First-principles data

LiAgPdH<sub>2</sub> [Cmcm] / DFT-HSE06 / calculated bandgap energy: 0.00 eV
Cs<sub>2</sub>PtC<sub>2</sub> [P-3m1], copper-on-platinum substitution, 1/6 substitution / LAK (remark: doubtful) / total magnetization of the cell: 0.996 μ_B
Zn<sub>2</sub>SnGeO<sub>6</sub> [R3], indium-on-germanium substitution, 1/4 substitution / DFT-PBE (remark: doubtful) / total magnetization of the cell: 0.087 μ_B / max. atomic spin moment m<sub>s</sub>: 0.008 μ_B
TaW<sub>6</sub>Mo [R-3m], neutral molybdenum vacancy, 32-atom supercell, elemental reference states / SCAN (remark: doubtful: it includes the strain energy of another functional's geometry) / defect formation energy: 4.49 eV
demicheleite-(Cl) (BiSCl), neutral bismuth interstitial, 24-atom supercell, elemental reference states / PBEsol+D3 (remark: doubtful: it includes the strain energy of another functional's geometry) / defect formation energy: 1.83 eV
Ga<sub>2</sub>AlPAs<sub>2</sub> [P3m1], (11-20) face, thickness t = 7.9 Å / DFT-PBEsol / E<sub>vac</sub> − E<sub>CBM</sub>: 4.20 eV
FeNiB [Ima2] / PET-OMat-S (machine-learned potential) / softest optical mode frequency at q = 0 (negative if unstable): 89.49 1/cm
In2GaTe3 [P-3m1], neutral H interstitial, 24-atom cell, from the pure elements / SevenNet-0 (machine-learned potential) / defect formation energy: 0.45 eV
MoSSe [C2/m], freestanding sheet, 2L / r2SCAN+rVV10 / E<sub>vac</sub> − E<sub>CBM</sub>: 4.19 eV
CsGaS<sub>2</sub>-mC16, (001) face, thickness t = 16.6 Å / PBE+D3(BJ) / E<sub>vac</sub> − E<sub>CBM</sub>: 2.58 eV
SrCuO<sub>2</sub> [Cmcm], (001) face, thickness t = 6.0 Å / DFT-PBE / work function Φ: 3.43 eV
Y<sub>2</sub>Sc<sub>4</sub>AlInN<sub>8</sub> [P-1] / LAK / calculated bandgap energy: 1.27 eV
In3GaO6 [R3], neutral In-on-Ga antisite, 40-atom cell / HSE06@PBE / calculated maximum gap around the Fermi energy: 2.941 eV / calculated HOMO-LUMO energy gap ΔE<sub>HL</sub>: 2.941 eV
Ba<sub>2</sub>Si<sub>3</sub>Ge [Imm2] / PBE+D3 / electronic DOS in a window of about ±0.2 eV centered on the Fermi energy: 0.303 states/eV per atom
monoclinic ZrO<sub>2</sub> [P2<sub>1</sub>/c], (001) face, thickness t = 5.2 Å / revPBE / ionization energy: 6.94 eV
Fe<sub>3</sub>CoPdNi [Amm2] / EAM (force field) / volume per atom: 12.1 Å³ per atom
CsCd<sub>4</sub>As<sub>3</sub> [P4/mmm] / PBE0@PBE / calculated maximum gap around the Fermi energy: 1.273 eV / calculated HOMO-LUMO energy gap ΔE<sub>HL</sub>: 1.273 eV
trigonal ReMo3S7Te [P3m1], neutral S vacancy defect (site 6 of 7), pure-element reservoirs, 36-atom supercell / r2SCAN+D3(BJ) / defect formation energy: 3.30 eV
BaSr<sub>4</sub>O<sub>5</sub> [Immm], (010) face, thickness t = 5.2 Å / DFT-PBE / E<sub>vac</sub> − E<sub>CBM</sub>: 1.07 eV
Zn<sub>3</sub>CdSe<sub>4</sub> [P-43m] / PET-OMAD-S (machine-learned potential) / volume per atom: 23.7 Å³ per atom
ZrNbCN [P3m1], (11-20) face, thickness t = 6.2 Å / DFT-PBE / work function Φ: 2.94 eV
Ga<sub>5</sub>InN<sub>6</sub> [P3m1] / DFT-r2SCAN / lattice parameter a: 3.238 Å / lattice constant c: 15.91 Å
Ga2Al2P3Cl3 [C2], (100) surface, 10.2 Å film / DFT-PBEsol / avg. NN distance r<sub>NN</sub>: 2.345 Å / vertical distance between the film's topmost and bottommost nuclei: 8.926 Å / separation of the closest pair of atoms: 2.274 Å
GaAl<sub>4</sub>P<sub>5</sub> [Cm], neutral gallium-on-aluminum antisite (site 3 of 4), 30-atom host supercell / PBE0 / calculated maximum gap around the Fermi energy: 3.010 eV / calculated HOMO-LUMO energy gap ΔE<sub>HL</sub>: 3.010 eV